First-principles data

With DFT (r2SCAN), we obtain for Pd2Co3Pt2Ni [I-4m2] a mean density of states in a window of roughly ±0.2 eV centred on EF of 0.756 states/eV per atom, an electron spin polarization in an energy window around EF of -64.93 % and a largest local spin magnetic moment μ_spin of 2.242 μ_B.
With DFT (r2SCAN), we obtain for InB4P3As2 [R3m] a mean density of states in a window of roughly ±0.2 eV centred on EF of 0.157 states/eV per atom.
Calculations on ordered Lu2Sn0.5Si0.5S [I-4m2] with hybrid DFT (HSE06) yield a mean density of states in a window of roughly ±0.2 eV centred on EF of 0.120 states/eV per atom.
Calculations on Ir7Sn [Fm-3m] (+2.4% uniaxial strain along [110]) with revTPSS yield a mean density of states in a window of roughly ±0.2 eV centred on EF of 0.802 states/eV per atom, an E_strained − E_unstrained of 11.41 meV atom⁻¹ and an applied uniaxial stress (σ > 0 for tension) of 10.34 GPa.
With HSEsol, we obtain for ordered AuTe0.5S0.5 [Cmc21] a mean density of states in a window of roughly ±0.2 eV centred on EF of 0.191 states/eV per atom.
Calculations on RhCoInAl [F-43m] with DFT-PBEsol yield a mean density of states in a window of roughly ±0.2 eV centred on EF of 0.638 states/eV per atom, a Fermi-surface average of vF of 3.233 10⁵ m/s, a Voigt–Reuss–Hill shear modulus of 51.16 GPa, a VRH Young's modulus of 140.3 GPa, an elastic tensor component C11 of 217.8 GPa and an elastic tensor component C12 of 163.3 GPa.
Calculations on SnWSSe3 [Pm] with DFT (r2SCAN) yield a mean density of states in a window of roughly ±0.2 eV centred on EF of 0.225 states/eV per atom.
Calculations on MoTiCSi [R3m] with DFT (r2SCAN) yield a mean density of states in a window of roughly ±0.2 eV centred on EF of 0.735 states/eV per atom and a Fermi-surface average of vF of 3.533 10⁵ m/s.
With hybrid DFT (HSE06), we obtain for Nb3W3Mo2 [Cmm2] (+1% uniaxial strain along [100]) a mean density of states in a window of roughly ±0.2 eV centred on EF of 0.490 states/eV per atom.
Calculations on TiTe5 [Cmmm] with AM05 (remark: doubtful) yield a mean density of states in a window of roughly ±0.2 eV centred on EF of 0.748 states/eV per atom.
Calculations on PdAuCu3In [P3m1] with WC yield a mean density of states in a window of roughly ±0.2 eV centred on EF of 0.338 states/eV per atom.
With DFT (r2SCAN), we obtain for LuZnSn2 [P4/nmm] a mean density of states in a window of roughly ±0.2 eV centred on EF of 0.375 states/eV per atom.
With BEEF-vdW, we obtain for MnCu4S5 [I-4] (+1% biaxial strain in the (001) plane) a mean density of states in a window of roughly ±0.2 eV centred on EF of 0.497 states/eV per atom, an electron spin polarization in an energy window around EF of 32.33 % and a largest local spin magnetic moment μ_spin of 1.859 μ_B.
Calculations on HfZr2STe5 [Cm] (-1% biaxial strain in the (001) plane) with HSE06+D3(BJ) yield a mean density of states in a window of roughly ±0.2 eV centred on EF of 0.122 states/eV per atom.
Calculations on Ni6CuAu [P2/m] with N12 yield a mean density of states in a window of roughly ±0.2 eV centred on EF of 1.423 states/eV per atom, an electron spin polarization in an energy window around EF of -72.15 % and a largest local spin magnetic moment μ_spin of 0.480 μ_B.
Calculations on SnSi3C2Ge2 [Cm] (at 6 GPa) with DFT (r2SCAN) yield a mean density of states in a window of roughly ±0.2 eV centred on EF of 0.205 states/eV per atom.